Si substituting for Bi in cubic K3Bi (Fm-3m) (1 in 8) was studied in DFT (r2SCAN) (remark: doubtful), where its largest spin moment on one atom equals 0.604 μB.

Within DFT (r2SCAN), a (001)-oriented surface of MgYPd (Pnma) (film thickness 12.8 Å) is found to have a mean distance to the nearest neighbour of 2.772 Å, a distance between the film's outermost nuclei of 11.37 Å and a shortest distance between two atoms of 2.671 Å.

Within DFT (r2SCAN), a Fe-for-Si substitution in X1-La$_{2}$SiO$_{5}$ (1 out of 4) is found to have a substitution energy of 5.70 eV.

Within SevenNet-0 (machine-learned potential), Na$_{2}$InGaS$_{4}$ (I$\bar{4}$) (remark: doubtful: it relaxed to a cell whose proportions differ from the given one's by over 8%) is found to have an energy of formation of -0.91 eV/atom.